First-principles data

At the r2SCAN on r2SCAN+rVV10 geometries level, an O atom (bonded to H and S; donating an H bond to O) of intact adsorbed MeSO3H on hydroxyl-covered monoclinic ZrO<sub>2</sub>(-111) with a bridging OH density of 4.5 × 10¹⁴ cm⁻² (coverage 0.75 per nm²) (remark: at best metastable, as a reacted form is lower; a bond of the surface opens) shows a Bader charge of O (ground state) of -1.33 e, a Bader charge of O (with the core hole, counting its charge) of -0.76 e and an adsorbate's gain of Bader electrons with the core hole (which overstates the charge transfer) of 0.14.

At the r2SCAN on r2SCAN+rVV10 geometries level, a surface O atom (bonded to 3 Hf, and to Si of the adsorbate; 1.0 Å below the adsorbate-free surface's top heavy atom) beside reacted SiBr4 (split into Br3Si (on Hf and O) and Br (on Hf)) on surface-hydroxylated m-HfO<sub>2</sub>(-111) (2.3 OH_t and 2.3 OH_br per nm²) (coverage 0.76 per nm²) (remark: other products may be lower) shows a Bader charge of O (ground state) of -1.50 e and a Bader charge of O (with the core hole, counting its charge) of -0.91 e.

According to DFT (r2SCAN), Ga-site In paired with Ga-site Ge in β-gallium oxide in C2/m, #12 (charge +1, on the Ga site with 4 O at 1.84 to 1.87 Å and the Ga site with 6 O at 1.94 to 2.07 Å, atom: O with 1 Ge at 1.76 Å, 1 Ga at 1.87 Å and 1 In at 2.13 Å, 1.8 Å from the defect) has a Bader charge of O (ground state) of -1.30 e and a change in the Bader charge of O (from the perfect crystal) of 0.00 e.

At the DFT (r2SCAN) level, La-site Ca in rhombohedral lanthanum aluminate in R-3c, #167 (charge -1) shows a Bader charge of O (mean over 3 atoms 2.5 Å from the defect's centre) of -1.58 e, a Bader charge of O (mean over 6 atoms 2.7 Å from the defect's centre) of -1.57 e, a Bader charge of O (mean over 3 atoms 2.9 Å from the defect's centre) of -1.56 e and a Bader charge of Al (mean over 4 atoms 3.3 Å from the defect's centre) of 2.52 e.

According to r2SCAN on r2SCAN+rVV10 geometries, an O atom (in O2Ru; bonded to Ru, and to Si of the surface) of reacted RuO4 (split into O2Ru (on Si) and 2 × O (on Si)) on F/Si(100)-(2×1) (1 ML, one F per dimer atom) (coverage 0.85 per nm²) (remark: other products may be lower; less sure, as electrons probably drifted into a level that the hole pulls down) has a Bader charge of O (with the core hole, counting its charge) of -0.76 e and an adsorbate's gain of Bader electrons with the core hole (which overstates the charge transfer) of 0.60.

According to r2SCAN on r2SCAN+rVV10 geometries, an O atom (bonded to H and C, and to Pt of the surface) of intact adsorbed EtOH on bare Pt(111) surface (coverage 0.94 per nm²) has a Bader charge of O (ground state) of -1.14 e, a Bader charge of O (with the core hole, counting its charge) of -0.79 e and an adsorbate's gain of Bader electrons with the core hole (which overstates the charge transfer) of 0.38.

According to r2SCAN on r2SCAN+rVV10 geometries, a surface O atom (bonded to H and 3 La; donating an H bond to O; 0.1 Å below the adsorbate-free surface's top heavy atom) beside the adsorbed product of the step O-H* + O-Hf(C5H5)(NMe2)2* → (O)2Hf(C5H5)(NMe2)* + HNMe2 (earlier: HfCp(NMe2)3 binds at O-H and loses NMe2 as HNMe2) on hydroxylated hexagonal La2O3(0001), with 10.0 OH per nm² (coverage 0.83 per nm²) (remark: one of several forms of this termination; the surface is metastable, as it has a lower form; the product may have lower forms; a little less sure, as it converged slowly) has a Bader charge of O (with the core hole, counting its charge) of -0.87 e.

According to DFT (r2SCAN), Ti-site Re in tetragonal strontium titanate in I4/mcm, #140 (charge +3, atom: O with 1 Re at 1.87 Å, 1 Ti at 2.13 Å and 4 Sr at 2.75 to 2.93 Å, 1.9 Å from the defect) has a Bader charge of O (ground state) of -1.16 e and a change in the Bader charge of O (from the perfect crystal) of 0.15 e.

According to r2SCAN on r2SCAN+rVV10 geometries, an O atom (in ClOV; bonded to V; accepting an H bond from O) of the adsorbed product of the step O-H* + O-VOCl2* → (O)2VOCl* + HCl (earlier: VOCl3 binds at O-H and loses Cl as HCl) on amorphous SiO<sub>2</sub> bearing 4.1 OH groups per square nanometer (coverage 0.69 per nm²) (remark: one small patch, and a learned potential made the glass; the surface is metastable, as it has a lower form; the product may have lower forms) has a Bader charge of O (ground state) of -0.74 e, a Bader charge of O (with the core hole, counting its charge) of -0.48 e and an adsorbate's gain of Bader electrons with the core hole (which overstates the charge transfer) of 0.42.

According to r2SCAN on r2SCAN+rVV10 geometries, an O atom (bonded to C and Si, and to Ti of the surface; O-C 1.42 Å, O-Si 1.78 Å, O-surface Ti 2.10 Å; one of 2 alike) of intact adsorbed Si(OEt)4 on bare TiN(100) (coverage 0.86 per nm²) (remark: the hole is probably overscreened in this small cell) has a Bader charge of O (with the core hole, counting its charge) of -0.81 e and an adsorbate's gain of Bader electrons with the core hole (which overstates the charge transfer) of 0.43.

At the DFT (r2SCAN) level, an O-site vacancy paired with Ge-site Al in hexagonal germanium dioxide (charge +1) shows a Bader charge of O (one atom 2.2 Å from the defect's centre) of -1.18 e, a Bader charge of O (one atom 2.6 Å from the defect's centre) of -1.40 e, a Bader charge of Ge (one atom 2.7 Å from the defect's centre) of 2.45 e, a Bader charge of O (one atom 2.8 Å from the defect's centre) of -1.41 e, a Bader charge of O (one atom 3.1 Å from the defect's centre) of -1.21 e and a Bader charge of O (one atom 3.2 Å from the defect's centre, the lower in value of 2 sorts there) of -1.43 e.

At the DFT (r2SCAN) level, O on S's site next to Ti on Mo's site in 2H-MoS2 in P63/mmc (2H polytype, at the measured lattice, charge 0, atom: O with 1 Ti at 2.00 Å and 2 Mo at 2.05 Å, part of the defect) shows a Bader charge of O (ground state) of -1.07 e.

According to DFT (r2SCAN), Hf-site Y paired with Si-site P in hafnon (hafnium silicate) (charge 0, atom: O with 1 P at 1.53 Å, 1 Hf at 2.21 Å and 1 Y at 2.43 Å, 1.5 Å from the defect) has a Bader charge of O (ground state) of -1.50 e and a change in the Bader charge of O (from the perfect crystal) of -0.02 e.

At the r2SCAN on r2SCAN+rVV10 geometries level, a surface O atom (bonded to Mo of the adsorbate; 4.5 Å above the adsorbate-free surface's top heavy atom) beside reacted MoF6 (split into F5MoO (with O from the slab, on Zn) and F (on Zn)) on bare wurtzite ZnO(10-10) (coverage 0.75 per nm²) (remark: other products may be lower) shows a Bader charge of O (ground state) of -0.69 e.

At the DFT (r2SCAN) level, Hf-site Y paired with O-site C in HZO in Pc, #7 (polar orthorhombic phase, Hf and Zr in alternate (001) planes, charge +1, on the O site with 2 Zr at 2.04 to 2.16 Å and 1 Hf at 2.13 Å) shows a Bader charge of O (one atom 2.8 Å from the defect's centre, the lower in value of 2 sorts there) of -1.35 e, a Bader charge of O (one atom 2.8 Å from the defect's centre, the higher in value of 2 sorts there) of -1.22 e, a Bader charge of O (one atom 2.9 Å from the defect's centre) of -1.33 e, a Bader charge of O (one atom 3.0 Å from the defect's centre) of -1.33 e, a Bader charge of O (mean over 2 atoms 3.3 Å from the defect's centre) of -1.33 e and a Bader charge of O (one atom 3.6 Å from the defect's centre) of -1.35 e.

According to DFT (r2SCAN), Hf on Al's site next to interstitial O in α-Al2O3 in R-3c (charge -1, atom: O with 2 Al at 1.79 to 1.83 Å, 1 Hf at 1.99 Å and 2 O at 2.16 to 2.21 Å, 2.0 Å from the defect) has a Bader charge of O (ground state) of -1.50 e and a change in the Bader charge of O (from the perfect crystal) of 0.17 e.